{"compound": "pristine Pt(111)", "system": "one impact of a neutral 6.8 eV Xe atom, projectile launched 45° from the normal, aimed to miss one top-layer platinum atom by 1.17 Å and another by 1.94 Å, 0 K substrate", "method": "r2SCAN molecular dynamics", "remark": "not checked against measurements; one trajectory, not a mean", "kinetic energy of the reflected Xe [eV]": 3.65, "share of its energy that the reflected Xe keeps [%]": 53.6, "exit angle of the reflected Xe (from the normal) [degrees]": 55, "scattering angle of the reflected Xe (from its incident direction) [degrees]": 82}
{"compound": "In(acac)3 adsorbed on hydroxylated α-Al2O3(0001), with 15.3 bridging OH per nm²", "system": "coverage 0.73 per nm², intact", "method": "rev-vdW-DF2//r2SCAN+rVV10", "remark": "not checked against measurements", "adsorption energy (negative if bound) [eV]": -1.63}